Computed values

compound  space group  system  theory  remark  result
hydroxylated monoclinic ZrO2(-111), with 2.3 terminal OH, 2.3 bridging OH and 2.3 H2O per nm²  -  reaction O-H* + Hf(NEtMe)4 → O-Hf(NEtMe)3* + HNEtMe (first ligand exchange), 1.33 nm² cell  HSE06-D3(BJ)//r²SCAN+rVV10  r2SCAN+rVV10 missed its lab check on barriers; a higher saddle may lie on the way; the saddle covers only a later part of the step; the saddle covers only part of the step  reverse barrier from the adsorbed products 0.66 eV
CH2 adsorbed on Ru(0001) precovered with 2.5 acac per nm²  -  1.59 nm² cell, acac: acetylacetonate  RPBE//rev-vdW-DF2  the same calculation in rev-vdW-DF2 missed its lab check on clean surfaces  ΔEf [CH₄(g)/H₂(g) reference] 1.48 eV
alpha-aluminum oxide  R-3c, no. 167  Zn substitutional on Al next to interstitial H, charge +1, spin 1/2, about C1 symmetry, nucleus: H with 1 O at 0.99 Å, part of the defect, 2.52 Å from the atom with the most spin  HSE06  -  ¹H principal hyperfine coupling constant (smallest in magnitude) -2.61 MHz; median-magnitude eigenvalue of A(¹H) -3.13 MHz; strongest principal component of the ¹H hyperfine interaction 7.06 MHz
monoclinic hafnia  P2₁/c, no. 14  Sr substitutional on Hf next to a vacant O site, on the O site with 3 Hf neighbours at a mean 2.08 Å, net spin 0 μB at charge +2 and 1 μB at charge +1, in a metastable form at charge +1  DD-r²SCAN  one charge is never the lowest (negative U)  transition level ε(+1/+2) measured from the VBM 4.26 eV; transition level ε(+1/+2) measured down from the CBM 2.32 eV